According to PBEsol at r2SCAN's lattice, the nitrogen–sulfur complex (Nᵢ–S_N) in AlN (aluminum nitride) (Cs geometry, charge q = 0) has a bond length S-N (at the defect, 72-site cell, one k-point) of 1.695 Å.